When a Zn atom (bonded to 4 O; 2.47 Å from the defect) at an O vacancy holding two H (charge +2; as one H on metal and a hydroxyl; the missing O was bonded to 1 In, 1 Ga and 2 Zn; nearest metals Ga at 1.8 Å, Zn at 2.1 Å, In at 2.3 Å, Zn at 2.5 Å and Zn at 3.3 Å) in amorphous InGaZnO4 (cooled at 270 K/ps) is calculated with LAK on r2SCAN geometries (remark: such values missed their lab check; a learned potential made the glass), the ⁶⁷Zn quadrupolar coupling constant C_Q is -19.8 MHz.